Calculated properties

r2SCAN+rVV10 with HSE06 band edges gives Pnnm Pd2B(010) on P42/mnm ZnSb2O6(100) (remark: this method failed a lab check: a barrier's change between two metals on one substrate) a Schottky barrier to the conduction band of -0.215 eV and a Schottky barrier to the valence band of 3.03 eV. r2SCAN+rVV10 with HSE06 band edges predicts that a Fm-3m Pt (111)/P63/mmc InGaO3 (0001) Schottky contact (remark: this method failed a lab check: a barrier's change between two metals on one substrate) has a Schottky barrier to the conduction band of 1.61 eV and a Schottky barrier to the valence band of 1.68 eV. r2SCAN+rVV10 with HSE06 band edges predicts that a P-3m1 ZrTe2 (0001)/P-3m1 SnS2 (0001) Schottky contact (remark: this method failed a lab check: a barrier's change between two metals on one substrate) has a Schottky barrier to the conduction band of 0.303 eV and a Schottky barrier to the valence band of 1.98 eV. r2SCAN+rVV10 with HSE06 band edges gives R-3m Pt3Te4(0001) on P63mc AlN(10-10) (remark: this method failed a lab check: a barrier's change between two metals on one substrate) a Schottky barrier to the conduction band of 3.62 eV and a Schottky barrier to the valence band of 2.03 eV. r2SCAN+rVV10 with HSE06 band edges predicts that a Fm-3m Au (111)/Pbcm PbO (100) Schottky contact (remark: this method failed a lab check: a barrier's change between two metals on one substrate) has a Schottky barrier to the conduction band of 1.23 eV and a Schottky barrier to the valence band of 1.67 eV. r2SCAN+rVV10 with HSE06 band edges predicts that a Pm-3m LaZn (110)/P63mc AlN (11-20) Schottky contact (remark: this method failed a lab check: a barrier's change between two metals on one substrate) has a Schottky barrier to the conduction band of 2.72 eV and a Schottky barrier to the valence band of 2.92 eV. r2SCAN with HSE06 band edges predicts that BP (001) contacted by Tb (remark: this method failed a lab check: a barrier's change between two contacts on one III–V crystal; this method failed a lab check: a barrier's change between two nitrides or other such compounds on Si or Ge; 4f levels left out) has a Schottky barrier to the conduction band of 1.04 eV and a Schottky barrier to the valence band of 0.908 eV. r2SCAN+rVV10 with HSE06 band edges predicts that a P63/mmc V2AlC (0001)/F-43m AlSb (110) Schottky contact (remark: this method failed a lab check: a barrier's change between two metals on one substrate) has a Schottky barrier to the conduction band of 0.850 eV and a Schottky barrier to the valence band of 0.704 eV. r2SCAN+rVV10 with HSE06 band edges gives SnSe monolayer/Ag (110) (remark: this method failed a lab check: a barrier's change between two contacts, against spectra) a Schottky barrier to the conduction band of 0.598 eV and a Schottky barrier to the valence band of 0.947 eV. r2SCAN+rVV10 with HSE06 band edges gives a Fm-3m Pt (100)/P63mc BeO (10-10) Schottky contact, coincidence cell 4 (remark: this method failed a lab check: a barrier's change between two metals on one substrate) a Schottky barrier to the conduction band of 5.73 eV and a Schottky barrier to the valence band of 3.86 eV. r2SCAN with HSE06 band edges predicts that BeTe (001) contacted by MoSi2 (remark: this method failed a lab check: a barrier's change between two contacts on one III–V crystal; this method failed a lab check: a barrier's change between two nitrides or other such compounds on Si or Ge) has a Schottky barrier to the conduction band of 2.16 eV and a Schottky barrier to the valence band of 0.244 eV. r2SCAN+rVV10 with HSE06 band edges predicts that a P-6m2 MoP (10-11)/Fm-3m CdO (100) Schottky contact, coincidence cell 2 (remark: this method failed a lab check: a barrier's change between two metals on one substrate) has a Schottky barrier to the conduction band of -1.14 eV and a Schottky barrier to the valence band of 2.02 eV. r2SCAN+rVV10 with HSE06 band edges predicts that P42/mnm TaO2(110) on P63mc AlN(11-20) (remark: this method failed a lab check: a barrier's change between two metals on one substrate) has a Schottky barrier to the conduction band of 2.25 eV and a Schottky barrier to the valence band of 3.40 eV. r2SCAN+rVV10 with HSE06 band edges gives MoTe2 monolayer/Sb (0001) (remark: this method failed a lab check: a barrier's change between two contacts, against spectra) a Schottky barrier to the conduction band of 0.341 eV and a Schottky barrier to the valence band of 1.03 eV. r2SCAN+rVV10 with HSE06 band edges predicts that P-3m1 Ag2F(10-10) on C2/m Ga2O3(100) (remark: this method failed a lab check: a barrier's change between two metals on one substrate) has a Schottky barrier to the conduction band of 1.68 eV and a Schottky barrier to the valence band of 2.49 eV. r2SCAN+rVV10 with HSE06 band edges gives a Pm-3m FeNi3 (100)/Fm-3m KI (100) Schottky contact (remark: this method failed a lab check: a barrier's change between two metals on one substrate) a Schottky barrier to the conduction band of 1.26 eV and a Schottky barrier to the valence band of 3.45 eV. r2SCAN+rVV10 with HSE06 band edges predicts that a C2/m Ni3Sn4 (001)/Pm-3m BaZrO3 (100) Schottky contact (remark: this method failed a lab check: a barrier's change between two metals on one substrate) has a Schottky barrier to the conduction band of 1.22 eV and a Schottky barrier to the valence band of 3.46 eV. r2SCAN+rVV10 with HSE06 band edges gives InSe monolayer/TiN (110) (remark: the sheet didn't stay whole; this method failed a lab check: a barrier's change between two contacts, against spectra) a Schottky barrier to the conduction band of 0.629 eV and a Schottky barrier to the valence band of 1.78 eV. r2SCAN+rVV10 with HSE06 band edges predicts that an Im-3m Fe (111)/Fm-3m Cs2ZrCl6 (111) Schottky contact (remark: this method failed a lab check: a barrier's change between two metals on one substrate) has a Schottky barrier to the conduction band of 0.542 eV and a Schottky barrier to the valence band of 4.38 eV. r2SCAN+rVV10 with HSE06 band edges gives Fm-3m Pt(110) on Fd-3m MgAl2O4(110) (remark: this method failed a lab check: a barrier's change between two metals on one substrate) a Schottky barrier to the conduction band of 4.21 eV and a Schottky barrier to the valence band of 3.06 eV. r2SCAN+rVV10 with HSE06 band edges gives a Fd-3m PrPt2 (110)/F-43m GaAs (110) Schottky contact (remark: this method failed a lab check: a barrier's change between two metals on one substrate; 4f levels left out) a Schottky barrier to the conduction band of 0.836 eV and a Schottky barrier to the valence band of 0.469 eV. r2SCAN+rVV10 with HSE06 band edges gives a Fm-3m TiN (100)/P42/mnm TiO2 (100) Schottky contact (remark: this method failed a lab check: a barrier's change between two metals on one substrate) a Schottky barrier to the conduction band of 0.465 eV and a Schottky barrier to the valence band of 2.91 eV. r2SCAN+rVV10 with HSE06 band edges predicts that PtTe2 monolayer/PdTe2 (remark: this method failed a lab check: a barrier's change between two contacts, against spectra) has a Schottky barrier to the conduction band of 0.661 eV and a Schottky barrier to the valence band of -0.00948 eV. r2SCAN+rVV10 with HSE06 band edges gives monolayer WS2 on NiSi2(111) (remark: this method failed a lab check: a barrier's change between two contacts, against spectra) a Schottky barrier to the conduction band of 0.773 eV and a Schottky barrier to the valence band of 1.29 eV.